Calculated properties

formula	symmetry	system	method	thermopower at 900 K for a doping level of 1e+18 cm⁻³ [μV/K]	thermopower at 900 K for a doping level of 1e+19 cm⁻³ [μV/K]	thermopower at 900 K for a doping level of 1e+20 cm⁻³ [μV/K]
NH$_4$BeF$_3$	#14	CB electrons	HSE06+SOC	-574	-376	-188